Computed values

TiSe in P-6m2 by r²SCAN -> formation energy -1.3 eV per atom [experimental value: TiSe (phase not stated): formation enthalpy -222 kJ/mol (298.15 K, provisional value, uncertainty 42 kJ/mol, phase homogeneity range uncertain, calorimetry)]
ordered SnS₀.₅Se₁.₅ in P2/m, monoclinic by PET-OMAD-S+D3(BJ) (machine-learned potential) (remark: doubtful: it relaxed to a cell whose proportions differ from the given one's by over 8%) -> lowest optical phonon at the zone centre (negative if imaginary) 40.13 cm⁻¹
Ge₂IrTi₂ in P4/mnc, tetragonal, (101) surface plane, thickness t = 9.6 Å by PBEsol -> work function 4.6 eV
BeSe₂Zn in Pmc2₁, orthorhombic, (010) surface plane, thickness t = 6.6 Å by r2SCAN+D3(BJ) -> surface energy 0.6 J/m²
Ba₄O₃ in P4̄3m, cubic, As atom occupying an O lattice site, 1-in-12 replacement by r2SCAN+D4 -> net spin moment of the cell 1 μB, largest spin moment on one atom 0.024 μB
Mg₅O₆Sr in C2/m, monoclinic by PBEsol -> hole mass (harmonic mean over directions) 0.879 m_e
NbNi2Si2 in I4/mmm, (100) surface, 7.2 Å film by HISS -> calculated band gap 0.0 eV
BaO₃Pd in P6₃mc, hexagonal, (112̄0) surface plane, thickness t = 8.5 Å by HSE06 -> electron affinity 3.3 eV
Hf4Ti4C5 in R3m, Si substituting for C (site 3 of 3), 1 in 10 by TM (remark: doubtful: it includes the strain energy of another functional's geometry) -> substitution energy 2.1 eV
AlGa₃P₂Sb₂ in Pmm2, orthorhombic, neutral antisite Sb on the P sublattice (next to 2 Al and 2 Ga), simulation box of 32 atoms by r²SCAN -> calculated widest gap near the Fermi level 0.632 eV, calculated gap between filled and empty levels 0.632 eV
CsMg4As3 in P4/mmm, neutral Cs interstitial, 32-atom cell, from the pure elements by LAK (remark: doubtful: it includes the strain energy of another functional's geometry) -> formation energy 3.1 eV
Au₈Ga₂Sb in C2/m, monoclinic, (110) surface plane, thickness t = 11.2 Å by HSE06 -> calculated band gap 0.0 eV